Calculated properties

| Crystal | System | Method | Remark | Summed spin population Σρ(Si) [electrons] | Summed spin population Σρ(Zr) [electrons] |
|---|---|---|---|---|---|
| diamond cubic silicon | Zr_{i}, charge 0, spin 1, about C3v symmetry | r2SCAN on HSE06 geometries | the ground state is unsure; not fully relaxed | 1.47 | 0.53 |